Compound; Symmetry; System; Functional; Arsenic-75 quadrupolar coupling constant CQ [MHz]; Electric field gradient asymmetry parameter; Integrated spin magnetization in the atom's Voronoi volume [electrons]
zinc-blende GaAs; F-43m; Ti on Ga's site, charge -1, spin 1, about Td symmetry, nucleus: As with 4 Ga at 2.44 to 2.45 Å, 6.21 Å from the atom with the most spin, mean of 12 alike; hybrid DFT (HSE06); -10.2; 0.19; 0.002